Compound	Space group	Functional	Remark	Result
Mo8P5	Pm	rev-vdW-DF2	not checked against measurements	formation free energy at 200 °C with harmonic phonons, referenced to solid Mo and black phosphorus -0.491 eV/atom; formation free energy at 300 °C with harmonic phonons, referenced to solid Mo and black phosphorus -0.489 eV/atom; formation free energy at 400 °C with harmonic phonons, referenced to solid Mo and black phosphorus -0.487 eV/atom
Rh7B3	P63mc	optB88-vdW//rev-vdW-DF2	not checked against measurements	ΔGf(200 °C), harmonic approximation -0.244 eV/atom; ΔGf(300 °C), harmonic approximation -0.249 eV/atom; ΔGf(400 °C), harmonic approximation -0.254 eV/atom
Sc2C	P-3m1	RPBE//rev-vdW-DF2	not checked against measurements	ΔGf(200 °C), harmonic approximation -0.436 eV/atom; ΔGf(300 °C), harmonic approximation -0.435 eV/atom; ΔGf(400 °C), harmonic approximation -0.433 eV/atom
Cr3Si-type AlNb3	-	r2SCAN+rVV10//rev-vdW-DF2	not checked against measurements	ΔGf(200 °C), harmonic approximation -0.220 eV/atom; ΔGf(300 °C), harmonic approximation -0.220 eV/atom; ΔGf(400 °C), harmonic approximation -0.220 eV/atom
MoI3	P63/mcm	RPBE//rev-vdW-DF2	not checked against measurements; has imaginary modes; open d shells are described poorly without a U	Gibbs energy of formation, harmonic approximation, 200 °C, I2 pressure 1 bar, from solid Mo 0.069 eV/atom; Gibbs energy of formation, harmonic approximation, 300 °C, I2 pressure 1 bar, from solid Mo 0.126 eV/atom; Gibbs energy of formation, harmonic approximation, 400 °C, I2 pressure 1 bar, from solid Mo 0.182 eV/atom
MoAl4	Cm	r2SCAN+rVV10//rev-vdW-DF2	not checked against measurements	ΔGf(200 °C), harmonic approximation -0.230 eV/atom; ΔGf(300 °C), harmonic approximation -0.226 eV/atom; ΔGf(400 °C), harmonic approximation -0.222 eV/atom
Zn2Sc	P63/mmc	RPBE//rev-vdW-DF2	not checked against measurements	ΔGf(200 °C), harmonic approximation -0.312 eV/atom; ΔGf(300 °C), harmonic approximation -0.308 eV/atom; ΔGf(400 °C), harmonic approximation -0.305 eV/atom
CoP	Pnma	rev-vdW-DF2	not checked against measurements	formation free energy at 200 °C with harmonic phonons, referenced to solid Co and black phosphorus -0.592 eV/atom; formation free energy at 300 °C with harmonic phonons, referenced to solid Co and black phosphorus -0.588 eV/atom; formation free energy at 400 °C with harmonic phonons, referenced to solid Co and black phosphorus -0.585 eV/atom